Calculated properties

gaseous GeClBr3, name: tribromochlorogermane; ωB97M-V//ωB97X-D3(BJ) (remark: not checked against measurements); IP_ad 10.39 eV; VEA 1.13 eV; adiabatic electron affinity 2.23 eV; vertical detachment energy (VDE) of the anion 3.48 eV